With TM, we obtain for a (100)-oriented TiTaW₄ surface [Cmmm] (thickness t = 8.9 Å) (remark: doubtful) a density of states within about 0.2 eV of the Fermi level of 0.797 states/eV per atom. Calculations on the point defect V_S (q = 0) (site 2 of 4) in CdHgZnS₃ [P1] (24-atom supercell, referenced to the pure elements) with PET-OMAD-S+D3(BJ) (machine-learned potential) yield a formation energy of 1.7 eV. With SevenNet-l3i5 (machine-learned potential), we obtain for a (100)-oriented Cs₂AuH₅ surface [I4mm] (thickness t = 6.2 Å) a surface energy of 0.1 J/m². Calculations on a (11-20)-oriented Y₃Sc₂ surface [R-3m] (thickness t = 5.1 Å) with WC yield a density of states within about 0.2 eV of the Fermi level of 2.423 states/eV per atom. With hybrid DFT (HSE06), we obtain for the point defect Cu_Sn (site 1 of 2) in PbSn₃Te₄ [Cmmm] (site fraction 1/12) a calculated widest gap near the Fermi level of 0.268 eV and a calculated gap between filled and empty levels of 0.000 eV. Calculations on stannite Cu₂CoGeS₄ with evGW@r²SCAN (remark: not the ground state) yield a calculated widest gap near the Fermi level of 0.293 eV and a calculated gap between filled and empty levels of 0.293 eV. With r²SCAN+D4, we obtain for the (110) surface of LiCl [P42/mnm] (11.6 Å film) an ionization potential of 6.2 eV. Calculations on a (100)-oriented Pd₇Cu₅ surface [C2/m] (thickness t = 7.2 Å) with DFT (r2SCAN) (remark: doubtful: the cells may differ in a second way, such as a distortion that only some of them made, so their differences needn't come from the stated change) yield a surface energy of 1.7 J/m².